{"formula": "the first transition state in the aqueous cleavage of the Si-N bond of Si(OH)3-NH2 (a cluster model of silicon nitride) by OH⁻", "case": "6 further explicit waters, etchant at 1 mol/L, associative path; at this point: Si-O forms and 2 H transfers", "xc": "ωB97M-V/SMD//B3LYP-D4", "Si–N(leaving group) Wiberg bond index": 0.45, "partial charge on the central Si from IAO population analysis [e]": 1.82, "charge of the departing N atom in the intrinsic atomic orbital basis [e]": -0.76, "Wiberg bond order (WBO) of the forming silicon–oxygen bond": 0.25}
{"formula": "rutile TiO2", "sg": "P42/mnm, no. 136", "case": "interstitial H, μ_tot(q = +1) = 0 μB, μ_tot(q = 0) = 1 μB", "xc": "HISS", "remark": "depends on the cell's size; from an extrapolated curve; such barriers missed their lab check, and real ones can be far lower", "classical barrier for electron capture at charge state +1 (configuration-coordinate diagram) [eV]": 0.05, "Marcus activation energy for electron capture by the defect in charge state +1 [eV]": 0.04}
{"formula": "bare TiSi2 (001) substrate (C54 phase)", "case": "P atom (bonded to 2 Si and 2 Ti of the surface) of reacted PCl3 (split into P (on Si and Ti) and 3 × Cl (on Ti)), 0.64 nm⁻² coverage", "xc": "r²SCAN ΔSCF on r²SCAN+rVV10 geometries", "remark": "its lab check passed, but had no case like this; the thin slab distorts; the surface is metastable, as it has a lower form; other products may be lower", "binding energy of the P 2p3/2 photoemission line (zero at the Fermi level, calibrated using one measured line) [eV]": 128.42}
{"formula": "sapphire (Al2O3)", "case": "N at the O position, μ_tot(q = +4) = 1 μB, μ_tot(q = +3) = 0 μB", "xc": "HSE06", "remark": "it has rearranged away from the named sites; the same atoms are lower as another defect; an unsure charge correction", "configuration-coordinate difference ΔQ between the q = +4 and q = +3 equilibrium geometries [amu^½ Å]": 1.86, "ΔR_max between charge states +4 and +3 [Å]": 0.22}
{"formula": "La2O3(0001) (hexagonal, hydroxylated, 10.0 OH/nm²)", "case": "Ta atom (in C6H19N3OTa; bonded to 3 N and O, and to 2 O of the surface) of the adsorbed product of the step O-Ta(NMe2)4* + H2O → O-Ta(NMe2)3(OH)* + HNMe2 (earlier: Ta(NMe2)5 binds at O-H and loses NMe2 as HNMe2), 0.83 nm⁻² coverage", "xc": "r²SCAN on r²SCAN+rVV10 geometries", "remark": "one of several forms of this termination; the surface is metastable, as it has a lower form; the product may have lower forms", "Ta Bader charge (ground state) [e]": 2.77}
{"formula": "amorphous In-Zn mixed oxide with a molar In-to-Zn ratio of 5:1", "case": "Zn atom (bonded to 4 O; 2.90 Å from the defect) at interstitial H (charge -1; as a hydroxyl; nearest metals In at 2.6 Å, In at 2.6 Å, In at 2.7 Å, Zn at 2.9 Å and In at 2.9 Å)", "xc": "r2SCAN", "remark": "not checked against measurements; a learned potential made the glass; it may ionize in a larger cell; metals trap two of the electrons, and in HSE06 such forms are almost never as stable as charge +1; includes a lasting rearrangement of the glass; without the cell's charged background, about 0.2 eV higher per unit of positive charge; with the core hole its sign may differ", "initial-state Zn 1s binding energy relative to the average for zinc in the defect-free film [eV]": -0.43, "initial-state Zn 1s core-level shift (CLS) from the same atom's binding energy in the pristine structure [eV]": -0.14}
{"formula": "CdTe", "sg": "F-43m, no. 216", "case": "(110) biaxial tension, equal in-plane strains, zero out-of-plane normal stress", "xc": "PBEsol", "remark": "not checked against measurements; in r2SCAN an instability sets in before the peak", "ideal biaxial strength (first maximum of the true stress) [GPa]": 6.70, "engineering strain at the ideal biaxial strength [%]": 16}
{"formula": "hexagonal GeO2", "case": "Y–H defect pair (Y(Ge)–H(i)), charge 0, C1 symmetry, local vibrational mode: the 4th highest of 4, mostly of atoms other than the defect's H, in a phonon gap", "xc": "r2SCAN", "fraction of the mode's kinetic energy on one O atom 0.98 Å from the defect H atom": 0.67, "kinetic energy fraction of the mode localized on an Y atom near the defect": 0.07, "kinetic energy fraction of the mode localized on a Ge atom near the defect": 0.06, "KE(defect H)/KE(mode)": 0.04}
{"formula": "a-SiO2 (4.1 OH/nm²)", "case": "band of the symmetric Si-O stretch of O bonded to C and Si (mixed with the Si-C stretch of CH2 bonded to C and Si; one mode per cell) at the reacting site after the step O-H* + Si(nPr)(OMe)3 → O-Si(nPr)(OMe)2* + MeOH, supercell cross-section 1.5 nm²", "xc": "PBEsol", "remark": "such values missed their lab check in r2SCAN+rVV10; one small patch, and a learned potential made the glass; another conformer than in r2SCAN+rVV10; the product may have lower forms", "ω_harm [cm^-1]": 778}
{"formula": "reaction Ni(CH2CHCH2)(Cp)* → Ni(CH2CHCH2)* + (Cp)* on Ni/Si-terminated NiSi(111) precovered with 7.8 Ni per nm²", "case": "cell cross-section 1.16 nm^2", "xc": "RPBE//rev-vdW-DF2", "remark": "only an estimate, as no saddle converged", "transition-state energy relative to the gas-phase reactant [eV]": -1.49}
{"formula": "Si-H cleavage by HF2⁻(aq) in SiH(OH)2-H", "case": "with 3 extra explicit water molecules and 1 M etchant, via an associative route", "xc": "PBE0-D3(BJ)/SMD//B3LYP-D4", "remark": "this method missed its lab check", "activation free energy at 25 °C (largest rise from the reactants or any earlier minimum) [kJ/mol]": 49.6, "log10 k (Eyring, per bond, k in s⁻¹, 25 °C, 1 M etchant)": 4.1}
{"formula": "P substituting for Ti at the coincidence interface of C54 TiSi2(001) with N-terminated TiN(111)", "case": "one solute atom per 1.38 nm², matched at 7:19 surface cells, rotated by 4.2°, TiN strained by -3.1% and -3.6%, with a the shortest axis and c the longest", "xc": "RPBE", "remark": "not checked against measurements; an idealized interface, with no sites tried inside the TiN; the solute relaxes over 1 Å off that site", "minimum segregation energy over all sites, relative to a substitutional site in bulk TiSi2 (negative if bound) [eV]": -1.65}
{"formula": "reaction 2 Ru(Me-amd)2(CO)2(g) + 3 SiH3CH3(g) → Ru2Si3(s) + 4 CH3NCCH2(g) + 3/2 C2H2(g) + 4 HCN(g) + 4 CO(g) + 27/2 H2(g)", "case": "Me-amd: N,N'-dimethylacetamidinate", "xc": "ωB97M(2) with measured sublimation enthalpies and rev-vdW-DF2's formation energy of the solid", "remark": "the same calculation in ωB97M-V missed its lab check", "change in enthalpy on reaction, ΔH, at 298 K [eV]": 17.03}
{"formula": "anation of [GeF(H2O)2]⁺ by F⁻ to yield [GeF2(H2O)] and H2O in aqueous medium", "xc": "ωB97M-V/SMD//B3LYP-D4 with 12 explicit outer waters", "remark": "this method missed its lab check; the method's mean absolute error on like measurements is 2.5 log units", "log10 of the association constant at 25 °C": 5.7, "standard reaction Gibbs energy at 25 °C [kJ/mol]": -32.6}
{"formula": "InGaZnO4 (amorphous)", "case": "In atom (bonded to 5 O; to 6 O without the defect; 2.05 Å from the defect) at an O vacancy holding one H (charge -1; as H on metal; the missing O was bonded to 3 In and 1 Zn; nearest metals In at 2.1 Å, In at 2.1 Å, In at 2.4 Å, Zn at 2.4 Å and Zn at 3.0 Å)", "xc": "HSE06 on r²SCAN geometries", "remark": "such values missed their lab check, which had only other elements; a learned potential made the glass; it may ionize in a larger cell; metals trap two of the electrons, and in HSE06 such forms are almost never as stable as charge +1", "nuclear quadrupole interaction constant C_Q(¹¹⁵In) [MHz]": 186}
{"formula": "unmodified WO3(001) in the monoclinic phase", "case": "ordered monolayer of the carboxylic acid C7H5F9O2 (R-COOH → RCOO* + H*, R = 1H,1H,2H,2H-perfluorohexyl, H* on a surface anion), coverage 3.69 molecules nm⁻², 2 per surface cell", "xc": "rev-vdW-DF2", "remark": "this kind of calculation missed its lab check; such tilts were far too large; protons moved, so the layer isn't quite the equation's product", "mean chain tilt from the substrate normal [degrees]": 26.5}
{"formula": "amorphous In-Ga-Zn oxide (In:Ga:Zn = 1:4:1)", "case": "O atom (bonded to 3 In and 1 Ga; 2.65 Å from the defect) at an O vacancy holding one H (charge -1; as H on metal; the missing O was bonded to 2 Ga; nearest metals Ga at 1.9 Å, Ga at 2.3 Å, Zn at 2.6 Å, Ga at 2.9 Å and Zn at 3.0 Å)", "xc": "LAK on r²SCAN geometries", "remark": "such values missed their lab check; a learned potential made the glass; metals trap two of the electrons, and in HSE06 such forms are almost never as stable as charge +1", "¹⁷O quadrupole coupling C_Q (eQV_zz/h) [MHz]": 2.06}
{"formula": "reaction Ni(tmeda)Cl2* + Al(CH3)2Cl* → Ni(tmeda)Cl* + Al(CH3)2Cl2* on Al-terminated Ni2Al3(10-11)", "case": "tmeda: tetramethylethylenediamine", "xc": "RPBE//rev-vdW-DF2", "remark": "this method puts whole depositions too far uphill", "reaction energy at infinite separation of the adsorbed species [eV]": -0.58}
{"formula": "perovskite BaZrO3 with 2 Ga for Zr and 1 O vacancy in 8 formula units", "case": "lowest arrangement found, stress-free, space group Amm2, pseudocubic axes a ≤ b ≤ c, single domain at 0 K and fixed strain", "xc": "LDA", "remark": "not checked against measurements", "c-axis relative permittivity between −1 and +1 MV/cm": 45.3, "ΔP_c at 1 MV/cm [μC/cm2]": 3.93, "energy-storage density W at E = 1 MV/cm (E ∥ c) [J/cm³]": 1.96}
{"formula": "RuSi", "sg": "Pm-3m, no. 221", "case": "interstitial Co", "xc": "optB86b-vdW on r²SCAN geometries", "remark": "not checked against measurements; a structure wasn't relaxed in its final electronic state", "dissolution energy of Co, referenced to bulk Co [eV]": 5.20}
{"formula": "ZnMgO2", "sg": "Pmc21, no. 26", "case": "W at the Mg position, atomically ordered alloy", "xc": "HSE06", "d_NN(W–O) at q = +1 [Å]": 1.93, "off-centre displacement of the W atom at charge +1 [Å]": 0.36}
{"formula": "cleavage of the Si-C bond in SiF3-CH2Cl by aqueous F⁻, a cluster model for as-deposited and plasma-treated low-k dielectrics", "case": "with 3 extra explicit water molecules and 1 M etchant, via an associative route", "xc": "LC-ωPBE-D3(BJ)/SMD//B3LYP-D4", "remark": "this method missed its lab check; the change with temperature is unreliable", "log10 k (Eyring, per bond, k in s⁻¹, 80 °C, 1 M etchant)": -4.7}
{"formula": "2H-MoS2", "sg": "P63/mmc, no. 194", "case": "Se–H defect pair (Se(S)–H(i)), 2H polytype, at the measured lattice, charge +1, atom: Se with 3 Mo at 2.53 Å and 7 S at 3.08 to 3.20 Å, part of the defect", "xc": "r²SCAN ΔSCF", "remark": "such values missed their lab check, which had only other elements", "Se 3d core-level shift with respect to Se_S in the 0 charge state [eV]": 0.42, "initial-state contribution to the Se 3d core-level shift relative to substitutional Se on the S site in charge state 0 [eV]": 0.45, "Se 3d XPS shift due to final-state effects (referenced to selenium substituting for sulfur in the 0 charge state) [eV]": -0.03}
{"formula": "Rh(CH2CHCH2) on Al/Rh-terminated RhAl(110) at an initial Al adatom coverage of 11.9 × 10¹⁴ cm⁻²", "case": "cell cross-section 1.01 nm^2", "xc": "rev-vdW-DF2", "remark": "this method missed its lab check on clean surfaces", "E_form (ref. Rh(s), CH4(g), H2(g)) [eV]": 0.71}